Formula & Case & Method & Remark & Result \\
\hline
a-In-Ga-Zn-O (In:Ga:Zn = 3:1:1) containing an O_i defect & at a site where it rests at charge 0 as a peroxide ion, with O bonded to Zn at 1.96 Å, In at 2.22 Å, In at 2.26 Å, and O bonded to Ga at 2.03 Å, Zn at 2.05 Å, In at 2.59 Å & DD-PBE0 & a learned potential made the glass; not checked against measurements, and a related check on crystals missed; a single hole may be bound too weakly; one site in one model; a lower form of another sort isn't counted & effective U of the defect -0.62 eV \\
amorphous gallium zinc oxide (1:5 Ga:Zn) with one O replaced by N & first shell of the O site before the defect is introduced: Ga at 1.87 Å, Zn at 2.02, 2.03 and 2.12 Å & DFT-HSE06 & a learned potential made the glass; not checked against measurements, and a related check on crystals missed; a single hole may be bound too weakly; one site in one model & effective U of the defect 0.25 eV \\
an O vacancy near the interface of HfO2/SiO2 on Si(001) & 2.6 Å into the amorphous SiO2 from interface 4, the lower (001) face of Si against SiO2, at a site bonded to 2 Si & DFT-HSE06 & one site in one model; includes a wider rearrangement of the stack; not converged with the cell's size; this method missed its lab check & U_eff (q = +1) -0.52 eV \\
N_O in a-InGaZnO₄ & at an O site originally bonded to Ga at 1.92 Å, Zn at 2.00 Å, Ga at 2.11 Å, In at 2.25 Å & DFT-r2SCAN & a learned potential made the glass; not checked against measurements, and a related check on crystals missed; a single hole may be bound too weakly; one site in one model & effective U of the defect 0.06 eV \\
interstitial carbon near the interfaces of SiO₂ on the polar basal faces of 4H-SiC & 6.1 Å into the 4H-SiC from interface 2, the C face, (000-1), of 4H-SiC against SiO2, bonded to 1 C + 2 Si at charge +2, bonded to 4 Si at charge -2 & DFT-r2SCAN & one site in one model; a lower state of another sort isn't counted; the same calculation in HSE06 missed its lab check & U_eff (q = +1) 0.67 eV \\
H interstitial near the interface between HfO₂/SiO₂ and Si₀.₇₅Ge₀.₂₅(001) strained to Si & 1.6 Å into the amorphous SiO2 from interface 1, the upper (001) face of Si0.75Ge0.25 against SiO2, bonded to 1 O at charge +1, bonded to 1 Si at charge -1 & DFT-HSE06 & one site in one model; a lower state of another sort isn't counted; its depth differs with its charge; this method missed its lab check & U_eff (q = 0) -2.59 eV \\
a-In-Ga-Zn-O (In:Ga:Zn = 2:1:1) containing an O_i defect & at a site where it rests at charge 0 as a peroxide ion, with O bonded to In at 2.25 Å, In at 2.30 Å, In at 2.63 Å, and O bonded to In at 2.18 Å, In at 2.29 Å, In at 2.30 Å & DD-PBE0 & a learned potential made the glass; not checked against measurements, and a related check on crystals missed; a single hole may be bound too weakly; one site in one model; includes a lasting rearrangement of the glass & effective U of the defect -1.24 eV \\
O interstitial near the amorphous Al₂O₃/amorphous InGa₃Zn₂O₈ interface & 1.2 Å into the amorphous Al2O3 from interface 2, bonded to 1 Ga + 1 O + 1 Zn at charge +2, bonded to 2 Al + 1 Zn at charge -2 & DFT-HSE06 & one site in one model; includes a wider rearrangement of the stack; not converged with the cell's size; this method missed its lab check & U_eff (q = -1) -0.74 eV \\
interstitial O near the interface of amorphous SiO2 on amorphous InGaZnO4 & 3.0 Å into the amorphous InGaZnO4 from interface 2, bonded to 1 In + 1 O at charge +1, bonded to 3 In at charge -2 & TASK & one site in one model; includes a wider rearrangement of the stack; not converged with the cell's size; its depth differs with its charge; the same calculation in HSE06 missed its lab check & U_eff (q = -1) -1.38 eV \\
SiO₂ on a Si(111) substrate (model #2) & Si dangling bond (backed by three Si, a centre of the Pb family) near the interface, at a depth of 1.6 Å in the Si from interface 1 & DFT-r2SCAN & one site in one model; the same calculation in HSE06 failed its lab check & U_eff (q = 0) 0.86 eV \\
a-In-Ga-Zn-O (In:Ga:Zn = 5:1:6) containing an O_i defect & site with a peroxide configuration at q = 0, O–Ga = 1.88 Å and O–Zn = 1.98 Å on one O, O–Zn = 1.98 and 2.01 Å on the other & DFT-r2SCAN & a learned potential made the glass; not checked against measurements, and a related check on crystals missed; a single hole may be bound too weakly; one site in one model; includes a lasting rearrangement of the glass & effective U of the defect -0.38 eV \\
V_Ga close to the coherent Al₀.₅Ga₀.₅N/GaN(0001) heterointerface, Al₀.₅Ga₀.₅N strained to GaN & GaN (0001̄) N-face against Al₀.₅Ga₀.₅N, interface 2, 6.0 Å into Al₀.₅Ga₀.₅N, site bonded to 4 N & TASK & one site in one model; a broken-symmetry spin state; the same calculation in HSE06 missed its lab check & U_eff (q = 0) 0.84 eV \\
O_i defect in amorphous In-Zn oxide, cation ratio In:Zn = 1:1 & at a site where it rests at charge 0 as a peroxide ion, with O bonded to Zn at 2.01 Å, Zn at 2.09 Å, In at 2.22 Å, and O bonded to In at 2.15 Å, In at 2.46 Å & HSE06 (relaxed in HSE06) & a learned potential made the glass; not checked against measurements, and a related check on crystals missed; one site in one model & effective U of the defect -0.94 eV \\
O₂_i molecule in a-In-Ga-Zn-O at an In:Ga:Zn atomic ratio of 4:2:3 & site bordering a void, geometry at charge 0: spin-triplet O₂, one O without metal bonds, the other with d(O–In) = 2.59 Å & DFT-HSE06 & a learned potential made the glass; not checked against measurements, and a related check on crystals missed; one site in one model; includes a lasting rearrangement of the glass & effective U of the defect 0.49 eV \\
O interstitial near the amorphous HfO₂/amorphous SiO₂ interface & 1.8 Å into the amorphous HfO2 from interface 2, bonded to 4 Hf at charge +2, bonded to 2 Hf + 1 Si at charge -2 & TASK & one site in one model; includes a wider rearrangement of the stack; the defect moves or rebonds away from this site; not converged with the cell's size; the same calculation in HSE06 missed its lab check & U_eff (q = +1) -0.38 eV; U_eff (q = 0) 0.54 eV \\
N on O's site in amorphous In-Ga oxide (In:Ga = 1:2) & at an O site originally bonded to Ga at 1.87 Å, Ga at 1.88 Å, Ga at 2.04 Å & DFT-HSE06 & a learned potential made the glass; not checked against measurements, and a related check on crystals missed; a single hole may be bound too weakly; one site in one model & effective U of the defect -0.04 eV \\